Task: estimate the r²SCAN result for a Ga atom (bonded to 4 O; 2.52 Å from the defect) at interstitial H (charge -1; as a hydroxyl; nearest metals Ga at 2.3 Å, Ga at 2.5 Å, Zn at 2.8 Å, In at 2.9 Å and In at 3.0 Å) in glassy InGaZnO$_4$ (remark: such values missed their lab check; a learned potential made the glass; it may ionize in a larger cell; metals trap two of the electrons, and in HSE06 such forms are almost never as stable as charge +1; includes a lasting rearrangement of the glass).
Answer: C_Q(⁷¹Ga) 14.2 MHz and EFG asymmetry parameter η 0.19

Q: What does HSE06 on r2SCAN geometries give for a Ga atom (with a share of the trapped electrons; neighbours O at 1.90, 1.90, 1.92 and 2.25 Å; nearest metal Ga at 2.48 Å; 1.78 Å from the defect) at an O vacancy (charge 0; the missing O was bonded to 4 Ga; nearest metals Ga at 1.5 Å, Ga at 1.8 Å, Ga at 2.3 Å, Ga at 2.3 Å and Ga at 3.4 Å) in glassy Ga$_2$O$_3$ (remark: such values missed their lab check; a learned potential made the glass)?
A: The C_Q(⁷¹Ga) is -21.2 MHz and the EFG asymmetry parameter η is 0.26.

Q: What does HSE06 on r2SCAN geometries give for a Ga atom (bonded to 4 O; 3.73 Å from the defect) at an O vacancy holding two H (charge +2; as one H on metal and a hydroxyl; the missing O was bonded to 1 Ga and 3 Zn; nearest metals Ga at 1.8 Å, Zn at 2.1 Å, Zn at 2.3 Å, Zn at 2.8 Å and Zn at 3.3 Å) in amorphous oxide with a metal composition of In:Ga:Zn = 1:3:6 (remark: such values missed their lab check; a learned potential made the glass; the structure isn't a minimum in HSE06)?
A: The C_Q(⁷¹Ga) is 11.2 MHz.

Task: estimate the LAK on r2SCAN geometries result for a Ga atom (bonded to 4 O; 3.76 Å from the defect) at interstitial H (charge +1; as a hydroxyl; nearest metals Ga at 2.4 Å, In at 2.7 Å, In at 2.8 Å, Ga at 3.1 Å and Ga at 3.3 Å) in In-Ga-O in the amorphous phase (In:Ga at. ratio 1:1) (remark: such values missed their lab check; a learned potential made the glass).
Answer: C_Q(⁷¹Ga) 8.2 MHz

Q: What does LAK on r2SCAN geometries give for a Ga atom (bonded to 5 O; 3.76 Å from the defect) at interstitial H (charge -1; as H on metal; nearest metals Ga at 1.5 Å, Ga at 2.5 Å, In at 2.6 Å, In at 3.0 Å and In at 3.1 Å) in amorphous oxide with a metal composition of In:Ga:Zn = 2:2:1 (remark: such values missed their lab check; a learned potential made the glass; usually not the lowest form at this charge; includes a lasting rearrangement of the glass)?
A: The C_Q(⁷¹Ga) is -20.9 MHz.

Q: What does LAK on r2SCAN geometries give for a Ga atom (bonded to 4 O at 1.87 Å) in amorphous oxide with a metal composition of In:Ga:Zn = 1:3:2 (melt-quench model no. 7, without defects) (remark: such values missed their lab check; a learned potential made the glass)?
A: The C_Q(⁷¹Ga) is 34.9 MHz.

Task: estimate the HSE06 on r2SCAN geometries result for a Ga atom (neighbours O at 1.85, 1.86 and 1.93 Å; H at 1.54 Å; nearest metal Zn at 3.15 Å; 1.54 Å from the defect) at an O vacancy holding one H (charge +1; as H on metal; the missing O was bonded to 2 Ga and 2 Zn; nearest metals Ga at 1.7 Å, Zn at 2.5 Å, Zn at 2.7 Å, Zn at 3.4 Å and Ga at 3.6 Å) in Ga-Zn-O in the amorphous phase (Ga:Zn at. ratio 1:2) (remark: such values missed their lab check; a learned potential made the glass; includes a lasting rearrangement of the glass).
Answer: C_Q(⁷¹Ga) -29.3 MHz and EFG asymmetry parameter η 0.37

Task: estimate the HSE06 on r2SCAN geometries result for a Ga atom (bonded to 4 O; 3.08 Å from the defect) at interstitial H (charge +1; as a hydroxyl; nearest metals In at 2.6 Å, In at 2.8 Å, In at 2.8 Å, In at 3.0 Å and Ga at 3.1 Å) in amorphous oxide with a metal composition of In:Ga:Zn = 2:1:1 (remark: such values missed their lab check; a learned potential made the glass).
Answer: C_Q(⁷¹Ga) 21.1 MHz